Computed values

crystal, symmetry, system, method, remark, result
HgY (110) surface, "Pm-3m, cubic", d_slab = 13.0 Å, r²SCAN, -, electronic density of states near the Fermi level (within about 0.2 eV) 0.763 states/eV per atom
MgCuAl2, Cmcm, "(001) surface, 7.0 Å film", GGA-PBEsol, -, electronic density of states near the Fermi level (within about 0.2 eV) 0.412 states/eV per atom
1T-TiTe2, P-3m1, "sheet, 4 layers", vdW-DF-C09, -, electronic density of states near the Fermi level (within about 0.2 eV) 0.471 states/eV per atom
Ni2FeTi2Zr (010) surface, "P2_1/m, monoclinic", d_slab = 6.2 Å, GGA-PBE, doubtful, electronic density of states near the Fermi level (within about 0.2 eV) 0.835 states/eV per atom
C54 TiGe2, Fddd, -, GGA-PBE, -, electronic density of states near the Fermi level (within about 0.2 eV) 0.339 states/eV per atom
PtZrSi2 (010) surface, "Pmn2_1, orthorhombic", d_slab = 11.5 Å, GGA-PBEsol, -, electronic density of states near the Fermi level (within about 0.2 eV) 0.474 states/eV per atom
CoB, "Pnma, orthorhombic", -, LDA, doubtful, electronic density of states near the Fermi level (within about 0.2 eV) 0.160 states/eV per atom
CuFe, "P4/mmm, tetragonal", -, GGA-PBEsol, -, electronic density of states near the Fermi level (within about 0.2 eV) 1.011 states/eV per atom; ⟨vF⟩ 3.461 10⁵ m/s; spin polarization around the Fermi energy -57.99 %; Voigt–Reuss–Hill shear modulus 62.07 GPa; Young's modulus (Voigt–Reuss–Hill average) 166.0 GPa; elastic stiffness coefficient c11 285.2 GPa